We ran BEEF-vdW on the Lu_Ba defect in barium zinc diphosphate (P-1) (1 in every 4 substituted) (remark: doubtful: it includes the strain energy of another functional's geometry) and found that its energy of substitution is 2.74 eV.
When the neutral v_Pt defect (next to 6 Se) in Hf2Pt2S3Se5 (P3m1) (pure-element reservoirs, 48-atom supercell) is calculated with HSE06+D3(BJ) (remark: doubtful: it includes the strain energy of another functional's geometry), the formation enthalpy is 3.79 eV.
We ran PET-OMat-S (machine-learned potential) on Mg2YAu2 (I4/mmm) and found that its C11 is 72.65 GPa, its C12 is 74.36 GPa, its C13 is 63.31 GPa, its C33 is 123.3 GPa and its C44 is 20.39 GPa.
We ran MS-PBEl on LaPt2Zn2 (I4/mmm) (remark: doubtful: it includes the strain energy of another functional's geometry) and found that its formation energy is -0.81 eV per atom.
When the (100) surface of Rb5H3Cl2 (C2/m) (12.5 Å film) is calculated with optB88-vdW, the ionization potential is 3.43 eV.
We ran r2SCAN+D3(BJ) on MgV2Ga4 (I4/mmm) and found that its electronic DOS in a window of about ±0.4 eV centered on the Fermi energy is 0.492 states/eV per atom.
We ran LDA on K3RbCl8F4 (I4/mmm) (remark: doubtful: it includes the strain energy of another functional's geometry) and found that its formation energy is -1.72 eV per atom.
We ran TM on Ta2Ru3Al (P4/mmm) (remark: doubtful: it includes the strain energy of another functional's geometry) and found that its formation energy is -0.54 eV per atom.
When the (10-10) surface of Mo3Co3Al2 (R32) (6.0 Å film) is calculated with r²SCAN, the work function is 4.55 eV.
When B2CS (I-42d) is calculated with DD-r2SCANH, the median energy of optical excitations is 8.500 eV.
We ran PET-MAD-S 1.6 (machine-learned potential) on Cs3GaF6 (R-3) (remark: without LO-TO splitting) and found that its ω_max(Γ) is 518 cm⁻¹.
We ran LDA on a (100)-oriented Sr2Ti2Bi2OF2 surface (I4/mmm) (6.1 Å thin film) (remark: doubtful) and found that its electronic DOS in a window of about ±0.2 eV centered on the Fermi energy is 0.503 states/eV per atom.
When the Mo_Ti defect (site 1 of 2) in Ti3C2O (C2/m) (1 in every 18 substituted) is calculated with HSE06, the electronic DOS in a window of about ±0.4 eV centered on the Fermi energy is 0.237 states/eV per atom.
When Mn substituting for Fe (8-fold site) in Fe6SnSi (P4/mmm) (1 in 24) is calculated with PBEsol, the energy of substitution is 0.14 eV.
We ran HSE12s on a (11-20)-oriented BaCu2Si surface (P63/mmc) (10.3 Å thin film) (remark: doubtful) and found that its electronic DOS in a window of about ±0.2 eV centered on the Fermi energy is 0.217 states/eV per atom.
We ran PBEsol+DMFT on a (100)-oriented ScFeC2 surface (P4/nmm) (5.0 Å thin film) and found that its largest persistent d-electron local moment in the paramagnet is 2.274 μB and its largest instantaneous d-electron local moment is 2.583 μB.
We ran PBEsol+DMFT on chromium diarsenide (C2/m) and found that its largest persistent d-electron local moment in the paramagnet is 0.357 μB, its largest instantaneous d-electron local moment is 1.971 μB and its mass enhancement m*/m is 1.326.
We ran optB88-vdW on a sheet of W2N3 (P63/mmc) (2 layers) and found that its work function is 7.22 eV.
When the (110) surface of MgMnRhPt (F-43m) (6.5 Å film) is calculated with HSE06, the work function is 4.37 eV.
We ran PET-MAD-S 1.6 (machine-learned potential) on In substituting for Ge in Cd2GeAs4 (Pnma) (1 in 4) and found that its energy of substitution is -0.08 eV.
We ran r2SCAN+D3(BJ) on the Nb_Hf defect (site 1 of 3) in Hf3VS8 (P2/m) (1 in every 6 substituted) and found that its a is 6.103 angstrom, its b-axis length is 3.530 angstrom, its unit-cell edge length c is 11.57 angstrom, its mean dopant-site bond length (CN = 6) is 2.478 angstrom and its change in average atomic volume is -2.041 %.
We ran r2SCAN+D3(BJ) on the Cu_Hg defect in Cd2HgS3 (P1) (1 in every 6 substituted) and found that its calculated largest energy gap near the Fermi level is 0.715 eV and its calculated energy gap between occupied and unoccupied states is 0.000 eV.
When the Sc_Zr defect (6-fold site) in Zr10FeSb5 (C2) (1 in every 20 substituted) is calculated with HSE06 (remark: doubtful: the cells may be in different spin or electronic states, so their differences needn't come from the stated change), the DOS spin polarization near EF is -7.91 % and the net μ_spin per cell is 5.304 μB.
We ran PET-OMat-S+D3(BJ) (machine-learned potential) on Si substituting for Bi (site 1 of 3) in Bi3InSe6 (Cm) (1 in 9) and found that its energy of substitution is 0.81 eV.
We ran WC on the Pb_Ga defect (10-fold site) in ScPdGa4 (P21/m) (1 in every 16 substituted) and found that its electronic DOS in a window of about ±0.4 eV centered on the Fermi energy is 0.338 states/eV per atom.
We ran r²SCAN on a (101)-oriented Ti3Cu2 surface (I4/mmm) (12.0 Å thin film) and found that its mean NN distance is 2.588 angstrom, its extent of the slab's atomic coordinates along the surface normal is 11.11 angstrom and its minimum nearest-neighbour distance is 2.497 angstrom.
We ran PBEsol on La2PdIn2 (C2/m) and found that its atomic volume is 27.8 Å³/atom.
When a (110)-oriented FePt4Pd4 surface (I4/mmm) (5.8 Å thin film) is calculated with HSE06, the electronic DOS in a window of about ±0.2 eV centered on the Fermi energy is 0.512 states/eV per atom, the DOS spin polarization near EF is -36.30 % and the maximum atom-resolved spin moment is 3.823 μB.
We ran PBEsol on a (110)-oriented Y3PdZn2 surface (P4/mmm) (9.9 Å thin film) and found that its surface energy is 1.20 J/m^2.
We ran r2SCAN+D3(BJ) on the neutral v_N defect in C3N (Cmmm) (32-atom supercell) (remark: doubtful: differences from other cells or methods may come from unequal k-meshes, smearings or other settings) and found that its maximum atom-resolved spin moment is 2.902 μB.
When a (10-10)-oriented ordered Zr0.5Ti0.5N surface (P-3m1) (6.3 Å thin film) is calculated with r²SCAN (remark: doubtful), the electronic DOS in a window of about ±0.2 eV centered on the Fermi energy is 0.461 states/eV per atom.
We ran HSE06 on a (110)-oriented CaMgAuIn surface (Cmc21) (8.2 Å thin film) and found that its calculated bandgap is 0.00 eV.